Simulation summary

RhSbSe4 (C2/m); HSE06+D3; lattice constant a 12.10 Å; lattice constant b 3.713 Å; cell parameter along the c axis 6.400 Å; mass density 6.352 g/cc; mean nearest-neighbour distance 2.504 Å; ∠(a, c) of the conventional cell 100.5 degrees
Ca3MgO4 (Cmmm, orthorhombic), Se-for-O substitution (next to 5 Ca and 1 Mg), 1 out of 16; HSE06 hybrid DFT; lattice constant a 6.828 Å; lattice constant b 9.287 Å; cell parameter along the c axis 3.477 Å; ⟨dNN⟩ (dopant site, 6-fold coordination) 2.638 Å; lattice volume change on a per-atom basis 8.375 %
stannite Cu2MnGeSe4; DFT (PBEsol); lattice constant a 5.610 Å; cell parameter along the c axis 10.98 Å
PdAgZn2 (P4/mmm, tetragonal), Cu-for-Pd substitution, 1 out of 8; DFT (PBEsol); lattice constant a 2.854 Å; cell parameter along the c axis 7.078 Å; ⟨dNN⟩ (dopant site, 12-fold coordination) 2.667 Å; lattice volume change on a per-atom basis -0.258 %
InBN2 (I-42d, tetragonal), P-for-N substitution, 1 out of 16; r2SCAN meta-GGA; lattice constant a 4.580 Å; cell parameter along the c axis 7.678 Å; ⟨dNN⟩ (dopant site, 2-fold coordination) 1.927 Å; lattice volume change on a per-atom basis 4.340 %
Cd8P15Te (P1, triclinic); r2SCAN meta-GGA; lattice constant a 7.562 Å; lattice constant b 7.647 Å; cell parameter along the c axis 10.05 Å
ordered Sn0.25Ge0.625Si0.125 (P3m1, trigonal); r2SCAN meta-GGA; lattice constant a 4.155 Å; cell parameter along the c axis 13.60 Å
TiNbCSn (P-6m2, hexagonal), Ga-for-Sn substitution (next to 6 Nb and 6 Sn), 1 out of 8; r2SCAN meta-GGA; lattice constant a 3.161 Å; cell parameter along the c axis 13.96 Å; ⟨dNN⟩ (dopant site, 12-fold coordination) 3.048 Å; lattice volume change on a per-atom basis -1.270 %
Ag5ZnSb (P4/mmm, tetragonal); r2SCAN meta-GGA; lattice constant a 4.090 Å; cell parameter along the c axis 8.045 Å
MoMnCo2 (P4/mmm, tetragonal); r2SCAN meta-GGA (remark: doubtful); lattice constant a 3.637 Å; cell parameter along the c axis 3.757 Å
BaSrZnP2 (Cmc21); r2SCAN meta-GGA; lattice constant a 4.295 Å; lattice constant b 16.72 Å; cell parameter along the c axis 7.510 Å; mass density 4.339 g/cc; mean nearest-neighbour distance 2.745 Å; separation of the closest pair of atoms 2.495 Å
CaPt2In7 (Fmmm), Zn substituting for In (12-fold site), 1 in 21; r2SCAN meta-GGA; lattice constant a 6.524 Å; lattice constant b 6.523 Å; cell parameter along the c axis 21.53 Å; ⟨dNN⟩ (dopant site, 12-fold coordination) 3.210 Å; lattice volume change on a per-atom basis -1.113 %
Sc3Rh2In4 (P-6, hexagonal), Ga-for-In substitution (12-fold site), 1 out of 12; r2SCAN meta-GGA; lattice constant a 7.715 Å; cell parameter along the c axis 3.439 Å; ⟨dNN⟩ (dopant site, 12-fold coordination) 3.015 Å; lattice volume change on a per-atom basis -1.161 %
ScAlTiO5 (Cmc21); HSE06 hybrid DFT; lattice constant a 3.754 Å; lattice constant b 9.835 Å; cell parameter along the c axis 9.747 Å
LiYbW2O8 (P2/c, monoclinic), Br-for-O substitution (site 1 of 4), 1 out of 32; DFT (PBEsol); lattice constant a 4.970 Å; lattice constant b 6.048 Å; cell parameter along the c axis 10.92 Å; ⟨dNN⟩ (dopant site, 4-fold coordination) 2.646 Å; lattice volume change on a per-atom basis 4.437 %
Ca2GaAl2 (C2/m, monoclinic); r2SCAN meta-GGA; lattice constant a 10.95 Å; lattice constant b 4.463 Å; cell parameter along the c axis 11.12 Å
Sc3CoAl3Sn2 (P-62m, hexagonal); r2SCAN meta-GGA; lattice constant a 6.961 Å; cell parameter along the c axis 4.065 Å; mass density 4.985 g/cc; mean nearest-neighbour distance 2.631 Å; separation of the closest pair of atoms 2.548 Å
Ti2SiMoC4 (P3m1, trigonal), Ge-for-C substitution (next to 1 Si and 3 Ti), 1 out of 16; r2SCAN meta-GGA; lattice constant a 3.270 Å; cell parameter along the c axis 11.05 Å; ⟨dNN⟩ (dopant site, 4-fold coordination) 2.335 Å; lattice volume change on a per-atom basis 3.765 %
CaCuSn (Pnma, orthorhombic); r2SCAN meta-GGA; lattice constant a 7.389 Å; lattice constant b 4.560 Å; cell parameter along the c axis 7.843 Å
Co2PdSi2 (P4/mbm, tetragonal); r2SCAN meta-GGA; lattice constant a 6.626 Å; cell parameter along the c axis 2.624 Å; mass density 8.084 g/cc; mean nearest-neighbour distance 2.377 Å; separation of the closest pair of atoms 2.341 Å
CuGeAsSe (R3m, rhombohedral); r2SCAN meta-GGA; lattice constant a 3.949 Å; cell parameter along the c axis 19.32 Å
ordered Mg0.5Cd0.5Te (R3m, rhombohedral), In-for-Mg substitution (site 1 of 2), 1 out of 8; r2SCAN meta-GGA; lattice constant a 4.630 Å; cell parameter along the c axis 45.26 Å; ⟨dNN⟩ (dopant site, 4-fold coordination) 2.962 Å; lattice volume change on a per-atom basis 1.393 %
ZrTiSe4 (P2/m), Ce substituting for Zr, 1 in 4; r2SCAN+D3(BJ); lattice constant a 6.065 Å; lattice constant b 3.721 Å; cell parameter along the c axis 6.470 Å; ⟨dNN⟩ (dopant site, 6-fold coordination) 2.796 Å; lattice volume change on a per-atom basis 2.692 %
SrMg4Ga2 (Cmmm); r2SCAN meta-GGA; lattice constant a 4.558 Å; lattice constant b 16.00 Å; cell parameter along the c axis 4.556 Å; mass density 3.242 g/cc; mean nearest-neighbour distance 2.809 Å; separation of the closest pair of atoms 2.516 Å
CrRh2 (P-62m, hexagonal); r2SCAN meta-GGA; lattice constant a 7.096 Å; cell parameter along the c axis 2.678 Å; mass density 10.99 g/cc; mean nearest-neighbour distance 2.525 Å; separation of the closest pair of atoms 2.501 Å
InGa5Al2N8 (P-4m2, tetragonal), S-for-N substitution (next to 1 Al and 3 Ga), 1 out of 16; r2SCAN meta-GGA; lattice constant a 6.500 Å; cell parameter along the c axis 4.596 Å; ⟨dNN⟩ (dopant site, 4-fold coordination) 2.306 Å; lattice volume change on a per-atom basis 4.631 %
ordered LaP0.2Sb0.8 (I4/mmm, tetragonal); r2SCAN meta-GGA; lattice constant a 4.583 Å; cell parameter along the c axis 32.28 Å; mass density 5.939 g/cc; mean nearest-neighbour distance 3.165 Å; separation of the closest pair of atoms 3.039 Å
HfNb7C6Si2 (P3m1, trigonal); r2SCAN meta-GGA; lattice constant a 3.191 Å; cell parameter along the c axis 23.12 Å
Zn2In3AlO8 (R-3m, rhombohedral), Pb-for-In substitution, 1 out of 6; r2SCAN meta-GGA; lattice constant a 6.240 Å; cell parameter along the c axis 15.13 Å; ⟨dNN⟩ (dopant site, 6-fold coordination) 2.273 Å; lattice volume change on a per-atom basis 2.308 %
Fe2Co3Pt4 (C2/m), Mn substituting for Fe, 12.5% Mn; DFT (PBEsol); lattice constant a 8.270 Å; lattice constant b 3.750 Å; cell parameter along the c axis 7.871 Å; ⟨dNN⟩ (dopant site, 12-fold coordination) 2.649 Å; lattice volume change on a per-atom basis 0.186 %
L12 MnNi3, Sn-for-Mn substitution, 25% Sn doping; r2SCAN meta-GGA; lattice constant a 3.587 Å; ⟨dNN⟩ (dopant site, 12-fold coordination) 2.579 Å; lattice volume change on a per-atom basis 3.287 %
FeBi2O6 (P4_2/mnm, tetragonal); DFT (PBEsol); lattice constant a 4.873 Å; cell parameter along the c axis 9.733 Å